Simulation summary

Li5CuO4 (C2/m) by GW (G0W0 from r2SCAN) → calculated band gap 3.37 eV